Computed values

Formula	Space group	Case	Functional	Remark	ΔEf(q = +2) with the Fermi energy at the VBM [eV]	ΔEf(q = +1) with the Fermi energy at the VBM [eV]	ΔEf(q = 0) with the Fermi energy at the VBM [eV]	ΔEf(q = -1) with the Fermi energy at the VBM [eV]	ΔHf (EF = E_VBM + Eg/2) [eV]
3C-SiC	F-43m	Ru on Si's site, in the growth that favours it most, with chemical potentials relative to the elements of -0.73 eV for Ru and -0.59 eV for Si	r2SCAN with HSE06 band edges	not checked against measurements	2.74	3.10	4.13	6.91	4.13